DFT results

## amorphous InGaZnO4, O atom (bonded to 1 In, 1 Ga and 1 Zn; 3.99 Å from the defect) at an O vacancy (charge 0; the missing O was bonded to 2 Ga and 1 Zn; nearest metals In at 2.1 Å, Zn at 2.1 Å, Ga at 2.2 Å, Ga at 2.9 Å and In at 3.2 Å)
DFT (r2SCAN) results
remark: not checked against measurements; a learned potential made the glass; with the core hole its sign may differ
initial-state O 1s binding-energy shift (relative to its element's mean in the defect-free film): -0.17 eV
initial-state O 1s binding-energy shift (relative to the same atom without the defect): 0.63 eV